Calculated properties

crystal, symmetry, case, functional, remark, workfunction [eV]
monoclinic TaW₅, C2/m, "(100)-oriented surface, 9.5 Å thick film", DFT (PBEsol), -, 4.30
NbW3Mo2, Imma, "(001) surface, 9.0 Å film", HSE06 hybrid DFT, -, 4.67
Sr3Co2O4Cl2, -, "(101) film, about 8 Å thick, with Ni for the outermost Co", GAM, -, 4.13
BiSeBr, -, "substitutional antimony impurity at the selenium site (Sb(Se)) in a sheet, 1 of 12 replaced", r2SCAN+D3(BJ)-ATM, doubtful, 6.01
hexagonal CoNiCu₂, P6̄m2, "(112̄0)-oriented surface, 7.4 Å thick film", DFT (PBEsol), -, 4.54
tetragonal Y₂SiS, I4₁/amd, "(001)-oriented surface, 11.3 Å thick film", r2SCAN+SOC, -, 3.82
TaSn2, P6222, "(0001) surface, 12.3 Å film", optPBE-vdW, -, 4.38
monoclinic Au₃GaSn, P2₁/m, "(010)-oriented surface, 6.3 Å thick film", r2SCAN meta-GGA, -, 4.60
hexagonal YZn₂Ga, P6₃/mmc, "(101̄0)-oriented surface, 11.1 Å thick film", HSE06 hybrid DFT, -, 2.99
Ni4AgS8, F-43m, "(001) surface, 4.8 Å film", r2SCAN meta-GGA, -, 5.81
monoclinic Pd₅Se, C2/m, "(100)-oriented surface, 3.8 Å thick film", DFT (PBEsol), -, 4.81
tetragonal Nb₅Se₄, I4/m, "(101)-oriented surface, 12.9 Å thick film", HSEsol, -, 3.82
MgZrAg, -, "film with its surfaces parallel to the (110) planes, approximately 12 Å thick, indexed in the ordered unit cell, with Au on the outermost Ag sites", HSE06 hybrid DFT, -, 4.00
tetragonal NbNiAl₂, I4̄m2, "(100)-oriented surface, 3.8 Å thick film", r2SCAN meta-GGA, -, 3.96
orthorhombic Sc₆Ir₅Pt, Cmmm, "(010)-oriented surface, 13.3 Å thick film", DFT-LDA, -, 3.82
monoclinic La₈AgCu₂, C2/m, "(110)-oriented surface, 9.9 Å thick film", HSE06 hybrid DFT, -, 2.65